GGA-PBEsol gives NbHfCN (space group I4̄m2, No. 119) a formation enthalpy of -1.2 eV per atom. GGA-PBEsol gives ZnGa₂SeSTe₂ (space group P1, No. 1) (-2% equibiaxial strain in (100)) an atomic volume of 25 Å³/atom. LDA gives TiZr3SSe7 (space group P3m1) a theoretical E_gap of 0.0 eV. HSE gives zinc blende beryllium telluride (uniaxial strain ε = +1.5% along [001]) a theoretical E_gap of 2.6 eV. Experiment gives unstrained BeTe (F-43m) a band gap of 2.8 eV.